First-principles data

At the r²SCAN level, calcium metaplumbate (space group R-3, No. 148) (with the lattice vectors of CaSnO3) (remark: without LO-TO splitting) shows a highest optical phonon frequency at Γ of 620 cm⁻¹.

According to SOGGA, IrCuIn2 (space group Pmmm, No. 47) has an average volume per atom of 16.3 Å³ per atom.

At the SOGGA level, CsCl-type AuMg ((001) biaxial strain, ε = +0.75%) shows a computed band gap of 0.00 eV.

According to optB88-vdW, L12 YTl3 has a DOS within ~0.2 eV of EF of 0.552 states/eV per atom and a Fermi velocity averaged over the Fermi surface of 6.438 10⁵ m/s.

At the SCAN0 level, MgCd2Zn5O8 (space group P3m1, No. 156) shows a computed band gap of 2.69 eV.

At the MS-PBEl level, HfTiAl2 (space group P4/mmm, No. 123) shows a formation energy per atom of -0.39 eV atom⁻¹.

According to SOGGA, Sn2Ge3 (space group C2/m, No. 12) has a computed band gap of 0.00 eV.

At the PET-OMat-S (machine-learned potential) level, Ca2PdPtGe6 (space group Amm2, No. 38) shows a modulus of rigidity (Hill average) of 17.32 GPa, an aggregate Young's modulus Y (VRH) of 48.23 GPa, a highest zone-center phonon frequency of the computed cell of 241.8 cm⁻¹, a Poisson's ratio νH in the Hill approximation of 0.393, a longitudinal wave velocity of the polycrystalline aggregate of 3.839 km/s and a transverse wave speed cT in a polycrystalline solid of 1.615 km/s.